Crystal  Symmetry  Case  Method  Remark  Result  expt.
orthorhombic OsB2  Pmmn  (100) surface, 5.7 Å film  DFT-PBEsol  -  E_vac − EF 5.24 eV  -
CdH2  Fm-3m  (111) surface, 17.5 Å film  DFT-HSE06  -  calculated energy band gap 0.00 eV  -
(11-20) wurtzite aluminium antimonide surface  -  4.4 Å slab  HSE06@PBE  -  calculated energy band gap 2.14 eV  bulk AlSb (zincblende, F-43m): band gap = 1.63 eV
SrCaAl2O6  P4/mmm  neutral O vacancy (site 2 of 2), 30-atom cell  AM05  doubtful  density of states within about 0.4 eV of the Fermi energy 0.477 states/eV per atom  -
AlAs  -  (10-10) film, about 14 Å thick  r²SCAN+rVV10  -  electron affinity χ 3.81 eV  -
monoclinic Si4GeSn3  No. 3  neutral Ge monovacancy, 32-site supercell  DFT-r2SCAN  -  density of states within about 0.4 eV of the Fermi energy 0.162 states/eV per atom  -
InSb3Te6  -  Bi substituting for Te (site 5 of 6) in a sheet, 1 in 12  DFT-PBEsol  -  substitution energy E_sub 0.63 eV  -
cubic LiAlH4 (lithium alanate)  No. 215  (110) surface, 5.7 Å slab  DFT (LDA)  doubtful: it includes the strain energy of another functional's geometry  surface energy γ 0.18 J/m2  -
cubic cesium cadmium mercury fluoride (Cs2CdHgF6)  No. 225  -  PBE+D3  doubtful: it includes the strain energy of another functional's geometry  formation energy per atom -2.27 eV/atom  -
monoclinic barium bismuth lead oxide (Ba2BiPbO6)  No. 12  -  DFT-r2SCAN  -  volume 16.2 Å3/atom  -
tetragonal ZrTiO4 (zirconium titanate)  No. 119  -  PET-OMat-S (machine-learned potential)  -  volume 13.1 Å3/atom  -
monoclinic tantalum tungsten silicide (TaW2Si6)  No. 12  -  PET-OMat-S (machine-learned potential)  -  bulk modulus 202 GPa  -
cubic ZrOTe  No. 198  -  DFT-r2SCAN  -  formation energy per atom -2.18 eV/atom  -
orthorhombic NiGe  Pnma  (100) surface, 10.6 Å film  r²SCAN+rVV10  -  E_vac − EF 4.77 eV  -
(001) B20 rhodium monogermanide surface  No. 198  4.8 Å slab  DFT-PBE  -  E_vac − EF 4.46 eV  -
B2NP  P3m1  neutral P-on-N antisite, 36-atom cell, from the pure elements  PBE+D2  doubtful: it includes the strain energy of another functional's geometry  defect formation enthalpy ΔHf 0.04 eV  -
trigonal InGaNSb  No. 156  -  PET-OMat-S (machine-learned potential)  -  lowest optical phonon frequency at Γ (imaginary shown as negative) 51.34 1/cm  -
Heusler Co2FeSi  -  neutral Si on the Fe site, 32-site supercell, all Δμ = 0 relative to the elemental phases  PET-OMat-S (machine-learned potential)  -  defect formation enthalpy ΔHf -0.46 eV  -
A15 V3Ge  -  Ga replacing Ge, 1/8 substitution  DFT-r2SCAN  -  lattice parameter a 4.739 Å; mean dopant–neighbour distance over the 12 closest atoms 2.663 Å; change in average atomic volume 0.185 %  -
tetragonal Ti-Ru-Rh-Al compound Ti2Ru3RhAl2  No. 123  -  DFT-PBEsol  -  density of states within about 0.4 eV of the Fermi energy 0.431 states/eV per atom  -
K3BrI2  P-3m1  (10-10) surface, 4.3 Å film  DFT-PBE  -  surface energy γ 0.19 J/m2  -
rhombohedral AsPI6  No. 146  -  DFT (LDA)  -  calculated energy band gap 1.74 eV  -
TiZr2SiO8  C2/m  -  DFT-PBE  -  calculated energy band gap 1.47 eV  -
SnBiSbSe4  R3m  sheet, 2 layers  DFT-HSE06  doubtful  electron affinity χ 5.06 eV  -
monoclinic hafnium titanium nitride (HfTi3N4)  No. 12  (010) surface, 7.7 Å slab  DFT-PBE  -  average nearest-neighbor distance ⟨dNN⟩ 2.038 Å; film thickness (nucleus to nucleus) 6.168 Å; separation of the closest pair of atoms 1.961 Å  -
tetragonal NbP (niobium monophosphide)  No. 109  (110) surface, 5.9 Å slab  DFT-PBE  -  E_vac − EF 3.66 eV  -
cubic Ba-Sr compound BaSr  No. 221  K replacing Ba, 1/16 substitution  DFT-r2SCAN  -  density of states within about 0.4 eV of the Fermi energy 1.449 states/eV per atom  -
orthorhombic sodium lithium gallium arsenide (Na2LiGaAs2)  No. 64  -  DFT-PBE  -  calculated widest DOS gap near the Fermi level EF 0.674 eV; calculated energy separation between the highest filled and lowest empty states 0.674 eV  -
cubic WO3 (tungstia)  No. 221  -  DFT-r2SCAN  -  calculated widest DOS gap near the Fermi level EF 0.914 eV; calculated energy separation between the highest filled and lowest empty states 0.914 eV  WO3 (phase not stated): band gap = 2.6 eV (direct)
orthorhombic WTe2 (tungsten(IV) telluride)  No. 31  Cl replacing Te (site 3 of 4), 1/16 substitution  r²SCAN+rVV10  -  density of states within about 0.4 eV of the Fermi energy 0.257 states/eV per atom  -
CdZn2O3  Cmc21  -  r²SCAN+D4  -  calculated widest DOS gap near the Fermi level EF 0.655 eV; calculated energy separation between the highest filled and lowest empty states 0.655 eV  -
(010) orthorhombic Al5PAs3Sb surface  No. 44  6.1 Å slab  HSEsol  doubtful: the cell's symmetry or starting geometry may have kept it from a lower structure  E_vac − E_VBM 5.40 eV  -